Simulation summary

1. Al$_3$Ga$_3$PSb$_5$ (P3m1, trigonal), neutral missing gallium atom (VGa) (site 2 of 3), 36-atom cell, from the pure elements: PET-OMat-S (machine-learned potential) formation energy 2.00 eV